Computed values

crystal & space group & theory & remark & result \\
\hline
Rb$_3$Tm$_2$SbTe$_6$ & C2/m & HSE06 & 4f levels left out & calculated minimum direct band gap 2.62 eV \\
C$_{20}$H$_{22}$Br$_2$I$_2$N$_8$O$_4$S$_2$ & P-1 & HSE06 & - & calculated minimum direct band gap 3.19 eV; calculated fundamental gap including spin–orbit effects 2.95 eV; calculated lowest direct bandgap including spin-orbit interaction 2.97 eV \\